Calculated properties

In4SnS8 (R3m, rhombohedral), P_S center (next to 2 In and 1 Sn), site fraction 1/16 by PBEsol => theoretical E_gap (HOMO-LUMO) 0.000 eV
δ-Al3Ni2, (10-10) slab, 10.5 Å slab by PBE => nearest-neighbor distance averaged over all atoms 2.408 angstrom, film thickness (nucleus to nucleus) 9.140 angstrom, smallest interatomic separation 2.338 angstrom
Zr2Sn2SSe7 (Cm, monoclinic) by PBE+D3(BJ) => cell volume per atom 24.8 Å3/atom
HfZrTiSe6 (P312, trigonal), freestanding sheet, layer count 2 by LDA => workfunction 5.56 eV
WMoSi4 (P4/mmm, tetragonal), (1 0 1) slab, 8.9 Å slab by PW91 => near-Fermi-level density of states (DOS, window half-width ≈ 0.2 eV) 0.471 states/eV per atom
Ga2Al4PAs5 (Cm), Sb substituting for As (site 1 of 5), 1 in 15 by LDA => theoretical largest energy gap near the Fermi level 0.802 eV, theoretical E_gap (HOMO-LUMO) 0.802 eV
L12 LuGa3, (1 1 1) slab, 4.8 Å slab by PBEsol => surface energy σ 1.15 J/m^2
TaNbC2 (P-6m2), (11-20) surface, 4.6 Å film by MACE-MPA-0 (machine-learned potential) => surface energy σ 2.31 J/m^2
HfSiSe (P4/nmm, tetragonal), neutral H_i center, 24-atom simulation cell, with respect to the elemental phases by PBE => E_f 0.95 eV
Ni2GeSi (Pmm2, orthorhombic), (1 1 0) slab, 6.9 Å slab by LDA => near-Fermi-level density of states (DOS, window half-width ≈ 0.2 eV) 0.337 states/eV per atom
LaAlGe (I41md, tetragonal) by revPBE (remark: doubtful: it includes the strain energy of another functional's geometry) => ΔEf -0.70 eV/atom
Na4SSe (P4/mmm, tetragonal), (1 0 1) slab, 7.7 Å slab by r2SCAN => VBM depth below vacuum 4.16 eV
NiCuAl (Imm2, orthorhombic), (1 0 0) slab, 9.7 Å slab by PBEsol => workfunction 4.50 eV
B3P2N (Cmc21, orthorhombic) by PBE => ΔEf -0.39 eV/atom
Mg3ZnO4 (Pm-3m), neutral Zn vacancy, 32-atom cell by PBE (remark: doubtful) => total spin moment per cell 1.977 μB
Mo2SeTe3 (P21/m, monoclinic), freestanding sheet, layer count 2 by LDA => VBM depth below vacuum 4.68 eV
EuCd2As2 (P-3m1, trigonal), Ba_Eu center, site fraction 1/6 by PBEsol => substitution energy E_sub 0.14 eV
Cd4Se3S (P-43m) by PBE+D3 => cell volume per atom 27.9 Å3/atom
InAl4P3As2 (Cm), neutral Al-on-As antisite (site 1 of 2), 30-atom cell by r2SCAN (remark: doubtful: the moment doesn't fit the electron count, so bands are partly filled on this k-mesh) => total spin moment per cell 1.554 μB, highest spin moment of any atom 0.140 μB
HfZrC2 (Pmmn, orthorhombic) by PBE => near-Fermi-level density of states (DOS, window half-width ≈ 0.2 eV) 0.141 states/eV per atom
cubic K2PtBr6 (Fm-3m), (111) surface, 11.5 Å film by PW91 => CBM depth below vacuum 4.94 eV
InN by PBEsol => length of lattice vector a 3.540 angstrom, unit cell dimension c 5.722 angstrom [experiment: a = 3.545, c = 5.703 Å (wurtzite, 298 K)]
SnGe2SeTe2 (P3m1, trigonal), (11-20) slab, 6.2 Å slab by PBE => CBM depth below vacuum 4.18 eV
LiAgCl2 (I41/amd, tetragonal), Hg_Ag center, site fraction 1/8 by revPBE (remark: doubtful: it includes the strain energy of another functional's geometry) => substitution energy E_sub 0.83 eV
CaF2 (Fm-3m, cubic), (1 1 1) slab, 9.2 Å slab by LDA => CBM depth below vacuum 1.54 eV
Mg4Cd4S4TeSe3 (Imm2, orthorhombic) by PBEsol => cell volume per atom 26.0 Å3/atom
Pb2SSe (P3m1) by PET-OMat-S (machine-learned potential) => cell volume per atom 35.2 Å3/atom
Nb2MoWSe8, sheet by HSE06 => CBM depth below vacuum 5.43 eV
IrCo3Ru2 (P-3m1, trigonal), (10-10) slab, 4.5 Å slab by PBEsol => workfunction 4.73 eV
Ni6AlSi (P4/mmm, tetragonal) by PBE => highest spin moment of any atom 0.156 μB
In6AlBN2P6 (Imm2, orthorhombic) by r2SCAN => ΔH_mix relative to In3AlNP3 (Amm2) and In3BNP3 (Amm2) 3.609 meV/atom
Si3CGe2 (I-4m2, tetragonal) by PBEsol => length of lattice vector a 3.621 angstrom, unit cell dimension c 15.66 angstrom, density 3.906 g cm⁻³, nearest-neighbor distance averaged over all atoms 2.191 angstrom, smallest interatomic separation 2.054 angstrom